Simulation summary

Task: estimate the DFT-r2SCAN result for the (110) surface of Sc8As4Se3 (C2/m) (ending in 3 Sc (out of 4 Sc) over As2Se2).
Answer: electron work function 2.96 eV

Task: estimate the DFT-r2SCAN result for the (107) facet of Ni2Pd5 (I4/mmm, no. 139) (terminated by NiPd2 over Pd).
Answer: electron work function 5.03 eV

Task: estimate the DFT-r2SCAN result for the (010) facet of BaPb (Cmcm, no. 63) (terminated by Ba over Pb).
Answer: electron work function 1.92 eV

Task: estimate the DFT-r2SCAN result for the (100) facet of MnCoSb (Fm-3m, no. 225) (terminated by 4 Co over Sb).
Answer: electron work function 3.94 eV

Task: estimate the DFT-r2SCAN result for the (103) facet of niobium nitride (I4_1md, no. 109) (terminated by N over NbN).
Answer: electron work function 3.96 eV
Experiment gives NbN (phase not stated) a work function of 3.92 eV.

Q: What does DFT-r2SCAN give for the (111) facet of Mn2RuSi (F-43m, no. 216) (terminated by Mn over Ru)?
A: The electron work function is 3.72 eV.

Q: What does DFT-r2SCAN give for the (130) facet of BaY4S6 (Cmcm, no. 63) (terminated by Ba (out of BaS) over S (out of BaS) and 2 S)?
A: The electron work function is 2.43 eV.

Task: estimate the DFT-r2SCAN result for the (111) facet of ordered Hf0.5Zr1.5Ga (Fmm2, no. 42) (terminated by Zr over Ga and Hf).
Answer: electron work function 3.62 eV

Task: estimate the DFT-r2SCAN result for the (001) facet of Y5Ge6 (Cmmm, no. 65) (terminated by half a layer of Y2Ge4 over Y3Ge2).
Answer: electron work function 3.30 eV

Q: What does DFT-r2SCAN give for the (001) facet of MgPtNbO6 (P4_2nm, no. 102) (terminated by half a layer of MgO2 over NbO2)?
A: The electron work function is 5.80 eV.

Q: What does DFT-r2SCAN give for the (001) facet of LaRh2SnGe (P4/nmm, no. 129) (terminated by La over Ge)?
A: The electron work function is 2.09 eV.

Task: estimate the DFT-r2SCAN result for the (101) facet of HfAu (P4/nmm, no. 129) (terminated by Au over Au).
Answer: electron work function 4.44 eV

Task: estimate the DFT-r2SCAN result for the (021) surface of ScTa4B6 (Cmmm) (ending in Ta over B).
Answer: electron work function 4.15 eV

Q: What does DFT-r2SCAN give for the (101) surface of NiPt (I41/amd) (ending in Ni over Pt)?
A: The electron work function is 4.71 eV.

Q: What does DFT-r2SCAN give for the (001) surface of SrSn4 (Cmcm) (ending in Sn over SrSn)?
A: The electron work function is 3.87 eV.

Task: estimate the DFT-r2SCAN result for the (001) facet of NdCo2B2 (I4/mmm, no. 139) (terminated by half a layer of Nd over B).
Answer: electron work function 2.00 eV